Calculated properties

- reaction Al(CH3CH(CH2)CH3)2(N(CH3)2)* → Al(CH3CH(CH2)CH3)(N(CH3)2)* + CH3CH(CH2)CH3* on Al-terminated D023-ZrAl3(110): RPBE//rev-vdW-DF2 (remark: no saddle was found on the path) forward barrier on the proposed reaction coordinate, measured from the adsorbed reactant 0.25 eV, barrier along the proposed path, relative to the gas-phase reactant -0.13 eV
- loss of one O atom from adsorbed O3 to the Ru(0001) surface, leaving O2* and O*, at a chlorine precoverage of 5.9 atoms per nm², A = 1.02 nm²: optB88-vdW//rev-vdW-DF2 (remark: the same calculation in rev-vdW-DF2 missed its lab check on clean surfaces' barriers; an adsorbed state may be short-lived; it may split as it lands; no saddle, as the path falls straight to the products; the top lies below the separated reactants or products) forward barrier on the proposed reaction coordinate, measured from the adsorbed reactant -0.10 eV
- reaction Rh(acac)(cod)* → Rh(cod)* + acac* on Rh(211) precovered with 7.3 CO per nm², 1.78 nm² cell, acac: acetylacetonate, cod: 1,5-cyclooctadiene: r2SCAN+rVV10//rev-vdW-DF2 (remark: the same calculation in rev-vdW-DF2 missed its lab check on clean surfaces' barriers; no saddle, and the path may rise further; the slab's lower magnetic state isn't used) forward barrier on the proposed reaction coordinate, measured from the adsorbed reactant 0.55 eV, barrier along the proposed path, relative to the gas-phase reactant -2.12 eV